Simulation summary

Task: estimate the v2-sregTM result for C3Si7 (Cm) (+1.6% biaxial strain in the (001) plane).
Answer: DOS near E_F (about ±0.2 eV) 0.099 states/eV per atom

Q: What does r2SCAN give for orthorhombic Ca2CoZn2 (#71) (remark: doubtful: a missing or small moment may come from starting with too little spin, or none)?
A: The DOS near E_F (about ±0.2 eV) is 0.654 states/eV per atom.

Q: What does WC give for HfTaVN3 (P3m1) (on the lattice of HfTaNbN3)?
A: The DOS near E_F (about ±0.2 eV) is 0.620 states/eV per atom.

Q: What does optB88-vdW give for rhombohedral Co4Pd (#166) (spins ferromagnetic)?
A: The DOS near E_F (about ±0.2 eV) is 1.012 states/eV per atom, the degree of spin polarisation around E_F is -68.02 % and the largest atomic spin magnetic moment is 1.709 μB.

Task: estimate the optB86b-vdW result for hexagonal Sc3Co2Al4 (#174) (spins ferromagnetic).
Answer: DOS near E_F (about ±0.2 eV) 0.675 states/eV per atom, degree of spin polarisation around E_F -7.35 % and largest atomic spin magnetic moment 0.494 μB

Task: estimate the PBEsol result for Y4Pt3Ga (Pmm2) (-1% biaxial strain in the (001) plane).
Answer: DOS near E_F (about ±0.2 eV) 0.698 states/eV per atom, strain energy per atom 1.809 meV per atom and mean in-plane stress (negative in compression) -1.311 GPa

Task: estimate the r2SCAN+rVV10 result for rhombohedral AuSnBi (#166).
Answer: DOS near E_F (about ±0.2 eV) 0.353 states/eV per atom and ΔE (vs. I4mm phase) -26.95 meV per atom

Task: estimate the r2SCAN result for tetragonal Ce4CuIn3 (#123).
Answer: DOS near E_F (about ±0.2 eV) 2.457 states/eV per atom

Q: What does PBEsol+SOC give for orthorhombic RuFeIr4 (#47)?
A: The DOS near E_F (about ±0.2 eV) is 1.015 states/eV per atom, the largest atomic spin magnetic moment is 2.147 μB and the highest atom-resolved orbital moment m_L in absolute value is 0.111 μB.

Task: estimate the r2SCAN result for Pt2NiSi (Fmmm) (remark: doubtful: the average over energy may be far from the value at the Fermi level itself, and can even change the other way).
Answer: DOS near E_F (about ±0.2 eV) 0.353 states/eV per atom

Q: What does rSCAN give for Sr2Au3AlSi4 (P-4m2)?
A: The DOS near E_F (about ±0.2 eV) is 0.259 states/eV per atom.

Q: What does PBEsol give for tetragonal MgIrLi2 (#123) (remark: doubtful)?
A: The DOS near E_F (about ±0.2 eV) is 0.448 states/eV per atom and the mean magnitude of the group velocity on the Fermi surface is 5.613 10⁵ m/s.

Q: What does r2SCAN give for hexagonal Zr3Ti3Sn2 (#187)?
A: The DOS near E_F (about ±0.2 eV) is 0.926 states/eV per atom.

Q: What does rMS-RPBEl give for trigonal Au2Al3 (#164)?
A: The DOS near E_F (about ±0.2 eV) is 0.279 states/eV per atom.

Task: estimate the vdW-DF result for tetragonal Sc4SbTe2Se (#139).
Answer: DOS near E_F (about ±0.2 eV) 0.675 states/eV per atom

Q: What does r2SCAN+SOC give for monoclinic VMoSe4 (#8)?
A: The DOS near E_F (about ±0.2 eV) is 0.573 states/eV per atom.